First-principles data

r²SCAN+rVV10 predicts that a top Hf atom (originally bonded to 6 F; already out on the surface, 6.3 Å from its lattice site) carrying 3 Me2amd (the surface has 3 F fewer; Me2amd = N,N'-dimethylacetamidinate) on fluorinated monoclinic HfO2(-111), with 18.3 F per nm² (in a rebuilt form of the surface, 1.31 nm² cell) (remark: the surface has many rebuilt forms, and lower ones may exist; the surface is metastable, as it has a lower form) has a QTAIM charge of the Hf atom of 2.65 e, a total Bader charge of the ligands of -1.61 e, an outward movement of the Hf atom of 0.07 Å, a shortest bond length between the Hf atom and the surface of 2.18 Å and a number of surface atoms still bonded to the Hf atom of 2.